| compound | space group | case | theory | remark | result |
|---|---|---|---|---|---|
| amorphous SiO2 with 4.1 OH per nm² | - | band of the antisymmetric Si-Cl stretch of Cl bonded to Si (one mode per cell) at the reacting site before the step O-H* + O-Si(nPr)Cl2* → (O)2Si(nPr)Cl* + HCl (earlier: Si(nPr)Cl3 binds at O-H and loses Cl as HCl), 1.5 nm² cell | rev-vdW-DF2 | such values missed their lab check in r2SCAN+rVV10; one small patch, and a learned potential made the glass | harmonic wavenumber 560 cm-1 |
| OH/H-terminated AlN(10-10) (one OH on each surface Al, one H on each surface N) | - | band of the bend of OH bonded to Al (mixed with the Al-O stretch of OH bonded to Al; one mode per cell) at the reacting site after the step O-H* + Hf(NMe2)4 → O-Hf(NMe2)3* + HNMe2, A_cell = 0.9 nm² | PBEsol | the product may have lower forms | harmonic wavenumber 692 cm-1 |
| otherwise H-covered Ge(001)-2×1 | - | gain peak (mostly the symmetric B-H stretch of BH2 bonded to two Ge) in the infrared difference spectrum (after less before, reacting groups only, field normal to the surface, 20 cm-1 line width) of the step B2H6(g) → BH3* + BH3(g) (at the two atoms of one dimer (bare Ge and bare Ge)), 2.6 nm² cell | r²SCAN+rVV10 | the product may have lower forms | harmonic wavenumber 2520 cm-1 |
| Mo(110) (clean) | - | band of the rock of CH3 bonded to C (mixed with the twist of CH2 bonded to C and three Mo; the lower in wavenumber of 2 such; one mode per cell) at the reacting site before the step Et* + H* → C2H6 (earlier: C2H6 dissociates at a bond to H), A_cell = 1.1 nm² | rev-vdW-DF2 | such values missed their lab check in r2SCAN+rVV10 | harmonic wavenumber 922 cm-1 |
| otherwise H-covered Si(110) | - | band of the antisymmetric B-H stretch of BH2 bonded to two Ge (one mode per cell) at the reacting site after the step B2H6(g) → BH3* + BH3(g) (at two bonded surface atoms (bare Ge and bare Ge)), 1.3 nm² cell | PBEsol | the product may have lower forms | harmonic wavenumber 2591 cm-1 |
| molybdenite (MoS2) | P63/mmc, #194 | nitrogen–selenium defect pair (N_S–Se_S), 2H polytype, at the measured lattice, charge 0, C1 symmetry, local vibrational mode: the highest of 4 | PBEsol | - | harmonic wavenumber 585 cm-1 |
| a-InGaZnO4, bare surface | - | loss peak (mostly the symmetric C-H stretch of CH3 bonded to Al; the higher in wavenumber of 2 such) in the infrared difference spectrum (after less before, reacting groups only, field normal to the surface, 20 cm-1 line width) of the step AlMe2* → AlMe* + Me* (earlier: AlMe3 monomer dissociates at its bond to Me), A_cell = 1.2 nm² | r²SCAN+rVV10 | such values missed their lab check in r2SCAN+rVV10; one small patch, and a learned potential made the glass; the product may have lower forms | harmonic wavenumber 2990 cm-1 |
| hexagonal La2O3 | - | aluminum–nitrogen defect pair (Al_La–N_O), charge +4, at a 4-fold site of O, C1 symmetry, local vibrational mode: the 2nd highest of 6, an asymmetric O-N-O stretch | r2SCAN | its lab check passed, but had no case like this | harmonic wavenumber 933 cm-1; harmonic wavenumber (¹⁵N in place of ¹⁴N at the defect's N) 913 cm-1 |
| sapphire (Al2O3) | - | carbon–chlorine defect pair (C_Al–Cl_O), charge 0, C1 symmetry, local vibrational mode: the highest of 2 | HSE06 at r²SCAN's lattice | its lab check passed, but had no case like this | harmonic wavenumber 1129 cm-1 |
| baddeleyite (ZrO2) | - | nitrogen–silicon defect pair (N_O–Si_Zr), charge +2, at a 3-fold site of O, C1 symmetry, local vibrational mode: the only one, mainly a stretch of O-N | RPBE at r²SCAN's lattice | its lab check passed, but had no case like this | harmonic wavenumber 1039 cm-1 |
| β-Si3N4(0001) with 6.0 NH2 and 6.0 NH per nm² | - | band of the antisymmetric B-H stretch of BH2 bonded to B and N (2 modes per cell) at the reacting site after the step N-H* + B2H6 → N-B2H5* + H2, 1.5 nm² cell | r²SCAN+rVV10 | such values missed their lab check in r2SCAN+rVV10; the product may have lower forms | harmonic wavenumber (intensity-weighted mean) 2591 cm-1; anharmonic wavenumber (Morse estimate) 2491 cm-1; harmonic wavenumber with D in place of H 1938 cm-1 |
| hydroxylated monoclinic HfO2(-111), with 2.3 terminal OH and 2.3 bridging OH per nm² | - | band of the rock of CH3 bonded to C (mixed with the twist of CH2 bonded to C and Zn; the lower in wavenumber of 2 such; 2 modes per cell) at the reacting site after the step O-H* + ZnEt2 → O-ZnEt* + C2H6, 1.3 nm² cell | r²SCAN+rVV10 | such values missed their lab check in r2SCAN+rVV10; the product may have lower forms | harmonic wavenumber (intensity-weighted mean) 935 cm-1; harmonic wavenumber with D in place of H 687 cm-1 |